Computed values

Task: estimate the PBEsol result for wurtzite AlN co-doped with Sr (25% of cation sites) and Zr (25% of cation sites) (zero external stress, single Al24Sr12Zr12N48 SQS cell, concerted ferroelectric switching via layered hexagonal geometry) (remark: not checked against measurements).
Answer: switching barrier 154.2 meV per formula unit, energy of the reversed state relative to the start, with the dopants left in place -2.0 meV per formula unit and spontaneous polarization (half the charge switched along c) 94.4 μC/cm²

Q: What does LDA give for hexagonal wurtzite ZnO having Li on 4.17% of its cation sites and compensating vacancies on 2.08% of its O sites (unstressed single-domain crystal, disorder represented by a single Zn46Li2O47 quasirandom cell) (remark: not checked against measurements)?
A: The piezoelectric constant e33 is 1.27 C/m², the piezoelectric constant e31 is -0.67 C/m², the piezoelectric constant e15 is -0.51 C/m² and the piezoelectric constant e31,f of a clamped film is -1.33 C/m².

Task: estimate the HSE06 result for the complex formed by hydrogen in an interstitial position and substitutional magnesium on the aluminum site (H(i)–Mg(Al)) in w-aluminum nitride (charge +1, spin 1/2, about Cs symmetry, nucleus: N with 3 Al at 1.85 to 1.88 Å and 1 Mg at 1.98 Å, 3.29 Å from the atom with the most spin, mean of 2 alike).
Answer: isotropic ¹⁴N hyperfine coupling a 2.52 MHz, axial ¹⁴N hyperfine coupling b (A∥ = a + 2b) 3.22 MHz, quadrupole coupling eQVzz/h of ¹⁴N 0.51 MHz, field-gradient asymmetry η 0.77, net spin on the atom (in its Voronoi cell) 0.060 electrons and net s spin on the atom (in its PAW sphere) 0.002 electrons

Task: estimate the transition-state theory with Eckart tunneling on PBE0-D3(BJ)//ωB97X-D3(BJ) result for the gas-phase abstraction Cu(P(CH3)3)(acac) + CH3 → Cu(P(CH2)(CH3)2)(acac) + CH4 (acac: acetylacetonate) (remark: not checked against measurements).
Answer: log10 of the rate constant in cm³ molecule⁻¹ s⁻¹ (100 °C, high-pressure limit) -17.2, log10 of the rate constant in cm³ molecule⁻¹ s⁻¹ (200 °C, high-pressure limit) -16.5, log10 of the rate constant in cm³ molecule⁻¹ s⁻¹ (300 °C, high-pressure limit) -16.0 and log10 of the rate constant in cm³ molecule⁻¹ s⁻¹ (400 °C, high-pressure limit) -15.6

Q: What does PBEsol give for the band of the Si-O stretch of OH bonded to Si (the lower in wavenumber of 2 such; one mode per cell) at the reacting site after the step Zn-O-H* + Hf(NMe2)4 → Zn-O-Hf(NMe2)3* + HNMe2 (earlier: ZnMe2 binds at O-H and loses Me as CH4, then H2O replaces the grafted group's Me with OH, releasing CH4) on (101) surface of α-cristobalite SiO2 with 4.9 Q³ silanols/nm² (slab model with a cell area of 1.6 nm²) (remark: not checked against measurements; the product may have lower forms)?
A: The infrared intensity (per cell, field normal to the surface) is 48 km/mol.

Task: estimate the PBEsol result for Cu impurity in the Σ5 (001) twist GB of fcc Al (one impurity atom per 0.80 nm²) (remark: only its sign in r2SCAN was checked against measurements).
Answer: Rice-Wang change in the work of separation per solute atom (negative if embrittling) (solute at its most stable site on either fracture surface) 0.28 eV

Task: estimate the rev-vdW-DF2 result for atomic Fe on a single HfS2 sheet (1T polytype, isolated adatom) (remark: the same calculation in r2SCAN+rVV10 missed its lab check on metal adatoms).
Answer: adsorption energy from the free atom (negative if bound) -3.883 eV

Task: estimate the r2SCAN+rVV10 on rescaled rev-vdW-DF2 geometries result for subsurface N migration toward the Si-terminated (112) surface of tetragonal-phase WSi2 (adsorbed nitrogen at 4.8 atoms per nm² (4 per cell), only the most loosely bound atom below the surface, moving from its most favorable site between 2.15 and 4.3 Å deep to the most favorable one at most 2.15 Å deep) (remark: not checked against measurements).
Answer: overall barrier (without zero-point energy) 0.63 eV

Q: What does r2SCAN give for F grain boundary diffusion along the Σ9 (114)[1-10] symmetric tilt boundary in fcc Rh (remark: this method missed its lab check)?
A: The activation energy including any defect formation (along [1-10]) is 0.99 eV, the activation energy including any defect formation (along [22-1]) is 2.19 eV, the activation energy in the easiest direction minus the bulk's is -1.47 eV and the activation energy in the easiest direction minus the bulk's, plus the segregation energy is -2.33 eV.

Task: estimate the optB88-vdW//rev-vdW-DF2 result for the reaction SiBr2Cl* → SiBrCl* + Br* on Si-terminated HfSi(210) (axes b < c < a) (remark: the same calculation in rev-vdW-DF2 missed its lab check).
Answer: activation barrier from the adsorbed reactant 0.05 eV

Task: estimate the ωB97M-V//ωB97X-D3(BJ) result for gaseous W(C2Me2)(CO)5⁻ (in loosely held pieces, anion of: (2-butyne)pentacarbonyltungsten).
Answer: ground-state spin multiplicity 2

Task: estimate the ωB97M-V//r2SCAN+rVV10 result for Si2Cl6 adsorption on Si0.5Ge0.5(100), each dimer OH-terminated at Si and H-terminated at Ge, in an alternating (zigzag) arrangement along the row (undissociated, 0.82 molecules/nm²) (remark: not checked against measurements; one random arrangement of the alloy).
Answer: adsorption energy (negative if bound) -0.75 eV

Task: estimate the r2SCAN+rVV10 result for C_Se in the top Se plane paired with the nearest-site C_Se in the bottom plane of free-standing ML 2H-WSe2 (remark: such values missed their lab check).
Answer: transition level above valence band (-1/-2) 1.70 eV, transition level below conduction band (-1/-2) 0.00 eV and transition level relative to the vacuum level (-1/-2) -3.65 eV

Task: estimate the r2SCAN+rVV10 with HSE06 band edges result for B on As's site in Al2SbAs (space group P-4m2) (an ordered alloy, in the growth that favours it most, with chemical potentials relative to the elements of -0.1 eV for B and -1.22 eV for As) (remark: not checked against measurements).
Answer: formation energy with Fermi level at valence band top (charge 0) 2.96 eV, formation energy with Fermi level at valence band top (charge -1) 2.98 eV, formation energy with Fermi level at valence band top (charge -2) 3.51 eV and formation energy with Fermi level in mid gap 2.17 eV

Q: What does PBEsol + non-self-consistent spin-orbit coupling on rescaled r2SCAN geometries give for a freestanding 1.89 nm thick membrane with (001) surface orientation, made of Pt2Si (diplatinum silicide) (space group No. 139) (13 atomic layers thick, Si-terminated top and bottom, current in the [010] direction at 300 K) (remark: not checked against measurements)?
A: The ballistic conductance per width is 10.2 G₀/nm, the ballistic conductance per cross-sectional area is 0.419 ×10¹⁵ S/m², the ratio to the bulk's ballistic conductance per area is 0.873 and the ratio to the bulk's conductivity (at the same constant relaxation time) is 0.495.

Task: estimate the rev-vdW-DF2 result for Ni(EtCp)2 adsorbed on Ni/Si-terminated NiSi(111) precovered with 2.6 N(CH3)2 per nm² (1.54 nm² cell) (remark: this method missed its lab check on clean surfaces).
Answer: adsorption energy (negative if bound) -1.61 eV and change in adsorption energy from the clean surface (positive if weaker) 0.54 eV

Q: What does r2SCAN+rVV10//rev-vdW-DF2 give for the splitting of surface-bound Si3H8 into adsorbed SiH3SiHSiH3 and one hydrogen adatom on the silicon-terminated (10-12) face of TaSi2 precovered with 7.9 bromine atoms per square nanometer (periodic surface cell of 1.53 square nanometres) (remark: the same calculation in rev-vdW-DF2 missed its lab check on clean surfaces' barriers; the surface itself rearranges; an adsorbed state may be short-lived; it may split as it lands; the layer has a lower arrangement that the search missed; the layer rearranges into a higher form than its reference, and a lower one may exist; may include a further rebuilding of the surface; only an estimate, as no saddle converged)?
A: The activation barrier from the adsorbed reactant is 1.78 eV.

Task: estimate the r2SCAN molecular dynamics result for the recoil ejection of CuH from the surface of initially clean Cu(111) with 13.7 H atoms added per nm² (outward-normal kick to the whole CuH group incl. shared ligands, 9 Cu-Cu, 2 Cu-H and 2 H-Cu bonds to the surface, Cu 0.79 Å below the highest atom, 0.66 nm² cell, 0 K, single trajectory at 5.716 eV recoil, departing fragment = kicked atoms plus ligands still attached, minus any that broke away).
Answer: kinetic energy of the departing fragment along the normal (at 132.57 fs) 0.50 eV and kinetic energy of the departing fragment along the normal (at 180.97 fs) 0.27 eV

Task: estimate the LAK on r2SCAN geometries result for an In atom (bonded to 6 O at 2.10 to 2.55 Å) in amorphous phase of InGaZnO4 (3 K/ps quench) (quenched sample no. 6, free of defects) (remark: such values missed their lab check, which had only other elements; a learned potential made the glass; the sign means little, as η is near 1).
Answer: quadrupole coupling C_Q of ¹¹⁵In -248 MHz

Task: estimate the PBE0-D3(BJ)//ωB97X-D3(BJ) result for the reactant complex of the gas-phase abstraction Cu(Me-amd) + OH → Cu(CH3NC(CH2)NCH3) + H2O (doublet; Me-amd: N,N'-dimethylacetamidinate) (remark: not checked against measurements).
Answer: enthalpy at 298 K relative to the separated reactants -290.8 kJ/mol

Task: estimate the RPBE ΔSCF on r2SCAN+rVV10 geometries result for a C atom (bonded to H, 2 C and Mg; one of 2 alike) of intact adsorbed MgCp2 on bare (110)-oriented molybdenum surface (0.89 nm⁻² coverage) (remark: not checked against measurements; partly dissociated, with a bond stretched by over 18%).
Answer: core-level C 1s binding-energy shift (relative to C bonded to H, 2 C and Mg in gaseous MgCp2, after adding the adsorbate-free surface's work function) -0.90 eV

Task: estimate the r2SCAN ΔSCF result for a Zn atom (neighbours O at 2.00, 2.02, 2.08, 2.12 and 2.13 Å; nearest metal In at 3.02 Å) in a-InGaZnO (In:Ga:Zn = 4:1:1) (quenched sample no. 7, free of defects) (remark: not checked against measurements; a learned potential made the glass).
Answer: core-level Zn 2p binding-energy shift (relative to its element's mean in the defect-free film) -0.36 eV

Task: estimate the r2SCAN on r2SCAN+rVV10 geometries result for the reaction Ge-Ge + HF → Ge-F + H-Ge of one molecule with one Ge-Ge bond in non-crystalline GeSe (at one 2.5 Å bond picked for a low product, with the attacked Ge bonded to 3 Se and 1 Ge, and the leaving Ge to 4 Ge at angles of 82°, 107° and 112° to the bond) (remark: the same calculation in r2SCAN+rVV10 missed its lab check on reaction energies; a learned potential made the glass).
Answer: reaction energy (from the free gas and the empty glass, negative if favourable) -0.07 eV

Q: What does DD-PBE0 on HSE06 geometries give for the complex formed by substitutional silicon on the zirconium site and substitutional carbon on the oxygen site (Si(Zr)–C(O)) in monoclinic zirconia (charge +1, spin 1/2, on the O site with 4 Zr at a mean 2.21 Å, about C1 symmetry, nucleus: Zr with 7 O at 2.02 to 2.31 Å, 3.21 Å from the atom with the most spin) (remark: this charge is never the stable one; the isotropic part lacks core polarization)?
A: The axial ⁹¹Zr hyperfine coupling b (A∥ = a + 2b) is -1.34 MHz.

Task: estimate the r2SCAN molecular dynamics result for one impact of a neutral 5 eV Cl atom on HfO2(-111) (monoclinic, fluorinated, 18.3 F/nm²) (perpendicular incidence, target point 0.1 Å from the highest Hf, line 0.54 Å from F lying 1.8 Å above the top and 0.10 Å from Hf lying at the top, substrate at 0 K, depth zero at the host's highest atom and negative above it) (remark: one trajectory, not a mean).
Answer: depth of the projectile (at 1.3 fs) -4.96 Å, depth of the projectile (at 13.3 fs) -4.33 Å, depth of the projectile (at 25.4 fs) -3.71 Å, depth of the projectile (at 35.6 fs) -3.27 Å, depth of the projectile (at 42.8 fs) -3.09 Å and depth of the projectile (at 72 fs) -2.63 Å

Task: estimate the RPBE//rev-vdW-DF2 result for the bond scission of adsorbed SiH(CH3)3 that gives Si(CH3)3* and H* on nickel (111) (remark: not checked against measurements).
Answer: reaction energy (each species adsorbed separately) -0.55 eV

Q: What does HSE06 give for the complex formed by hydrogen in an interstitial position and substitutional selenium (H(i)–Se(Si)) in diamond cubic silicon (space group No. 227) (charge 0, spin 1/2, about C3v symmetry, nucleus: Si with 4 Si at 2.35 to 2.36 Å, 5.84 Å from the atom with the most spin, mean of 3 alike) (remark: the cell is far too small for this state; the isotropic part lacks core polarization)?
A: The isotropic ²⁹Si hyperfine coupling a is -19.0 MHz and the axial ²⁹Si hyperfine coupling b (A∥ = a + 2b) is -0.32 MHz.

Q: What does HSE06-D3(BJ)//r2SCAN+rVV10 give for the etch step (*Ge)SiH2(OH) + HCl(g) → *GeH + SiH2Cl(OH)(g) (HCl breaking the last Si-Ge back bond) on H-terminated Ge(111) (one H per surface Ge atom) (lateral cell size: 1.25 nm²) (remark: not checked against measurements)?
A: The adsorption energy before reaction (negative if bound) is -0.34 eV, the reaction energy (from the separated reactants to the separated products) is -0.48 eV, the reaction energy (from the separated reactants to the adsorbed products, before desorption) is -0.78 eV and the desorption energy of the gaseous product is 0.30 eV.

Task: estimate the HISS + one-dimensional multiphonon theory with HSE06 coupling result for substitutional copper on the titanium site (Cu(Ti)) in antiferrodistortive strontium titanate (total spin moment of 2 μB in the -1 charge state and 1 μB in the -2 charge state) (remark: the carrier changes its orbital on the way; depends on the cell's size; may include a distortion of the host itself; other routes probably dominate; such values missed their lab check badly, and real capture can be far faster).
Answer: direct multiphonon capture cross-section at 300 K (hole capture at charge -2) 3.6e-15 cm²

Q: What does CCSD(T)//ωB97X-D3(BJ) give for the gas-phase dissociation MoO2Cl(NMe2) → MoO2Cl + NMe2 (remark: not checked against measurements; some of this molecule's thresholds have a large triples correction)?
A: The bond dissociation energy at 0 K is 3.77 eV.

Q: What does optB88-vdW//rev-vdW-DF2 give for the IrF4 adsorbate on Ir(100) (remark: the same calculation in rev-vdW-DF2 missed its lab check)?
A: The adsorption energy (negative if bound) is -3.15 eV and the formation energy (against Ir(s), HF(g) and H2(g)) is 1.30 eV.

Q: What does r2SCAN+rVV10 + harmonic transition-state theory on rescaled rev-vdW-DF2 geometries and vibrations give for diffusion of F toward the bulk at the Si/Ti-terminated Ti5Si3(0001) surface (5 F adatoms per cell (10.4 per nm²), the least tightly bound one going from its lowest-energy adsorbed state to its lowest-energy absorbed state up to 2.15 Å deep, the rest staying on the surface) (remark: not checked against measurements; the slab may have a lower magnetic state; metastable, as a structure with one of the layer's atoms under the surface lies lower)?
A: The log10 of the rate constant in s⁻¹ (200 °C) is 0.0, the log10 of the rate constant in s⁻¹ (300 °C) is 2.2 and the log10 of the rate constant in s⁻¹ (400 °C) is 3.8.